Calculated properties

According to DFT-r2SCAN, Na2PdH4 [I4/mmm] has a dNN(Pd–H) of 1.64 Å and a dNN(Na–H) of 2.49 Å. At the r2SCAN+rVV10 level, SiAsSe [Pnna] shows a dNN(Si–Se) of 2.28 Å and a dNN(Si–As) of 2.38 Å. According to DFT-r2SCAN, silver metaborate [I-42d] has a dNN(B–O) of 1.50 Å and a dNN(Ag–O) of 2.40 Å. According to DFT-r2SCAN, MgBeS2 [I-42d] has a dNN(Be–S) of 2.13 Å and a dNN(Mg–S) of 2.44 Å. At the r2SCAN+U level, BaNdFe2O5 [Pmma] shows a dNN(Fe–O) of 1.88 Å, a dNN(Nd–O) of 2.47 Å and a dNN(Ba–O) of 2.82 Å. According to DFT-r2SCAN, BaAg2TiS4 [I222] has a dNN(Ti–S) of 2.28 Å, a dNN(Ag–S) of 2.46 Å and a dNN(Ba–S) of 3.31 Å. According to DFT-r2SCAN, SnV4O12 [C2] has a dNN(V–O) of 1.58 Å and a dNN(Sn–O) of 2.02 Å. At the DFT-r2SCAN level, RbZn2(BO3)Br2 [R32] shows a dNN(B–O) of 1.38 Å, a dNN(Zn–O) of 1.95 Å, a dNN(Zn–Br) of 2.40 Å and a dNN(Rb–Br) of 3.40 Å. At the DFT-r2SCAN level, TmMo6S8 [R-3] shows a dNN(Mo–S) of 2.41 Å and a dNN(Tm–S) of 2.66 Å. According to r2SCAN+U, low-temperature NaTiSi2O6 pyroxene has a dNN(Si–O) of 1.59 Å, a dNN(Ti–O) of 1.94 Å and a dNN(Na–O) of 2.36 Å. According to DFT-r2SCAN, KAu(NO3)4 [P2_1/c] has a dNN(N–O) of 1.21 Å, a dNN(Au–O) of 2.01 Å and a dNN(K–O) of 2.75 Å. According to r2SCAN+rVV10, Ag2HgSiSe4 [I-42m] has a dNN(Si–Se) of 2.29 Å, a dNN(Ag–Se) of 2.62 Å and a dNN(Hg–Se) of 2.70 Å. According to DFT-r2SCAN, thenardite (sodium sulphate) [Fddd] has a dNN(S–O) of 1.48 Å and a dNN(Na–O) of 2.32 Å. According to DFT-r2SCAN, Pt3CrO8 [P63mc] has a dNN(Cr–O) of 1.93 Å and a dNN(Pt–O) of 2.00 Å. At the r2SCAN+rVV10 level, K2MgCl4 [I4/mmm] shows a dNN(Mg–Cl) of 2.45 Å and a dNN(K–Cl) of 3.06 Å. At the DFT-r2SCAN level, strontium diselenite [P-1] shows a dNN(Se–O) of 1.65 Å and a dNN(Sr–O) of 2.51 Å. At the DFT-r2SCAN level, Y4O4Se3 [Amm2] shows a dNN(Y–O) of 2.20 Å and a distance between nearest selenium atoms of 2.46 Å. According to DFT-r2SCAN, LaNiO2 [P4/mmm] has a dNN(Ni–O) of 1.98 Å and a dNN(La–O) of 2.59 Å. At the DFT-r2SCAN level, AgGaSiS4 [I-4] shows a dNN(Si–S) of 2.13 Å, a dNN(Ga–S) of 2.29 Å and a dNN(Ag–S) of 2.55 Å. According to r2SCAN+rVV10, Bi6WO12 [R-3] has a dNN(W–O) of 1.93 Å and a dNN(Bi–O) of 2.16 Å. According to DFT-r2SCAN, Zr6N5 [C2/m] has a dNN(Zr–N) of 2.22 Å. According to DFT-r2SCAN, cobalt arsenic sulfide [P2_13] has a dNN(As–S) of 2.29 Å and a dNN(Co–S) of 2.29 Å. According to DFT-r2SCAN, double perovskite NaBa2ReO6 has a dNN(Re–O) of 1.88 Å, a dNN(Na–O) of 2.27 Å and a dNN(Ba–O) of 2.94 Å. According to r2SCAN+rVV10, cubic perovskite CsCaBr3 [Pm-3m] has a dNN(Ca–Br) of 2.83 Å and a dNN(Cs–Br) of 4.00 Å.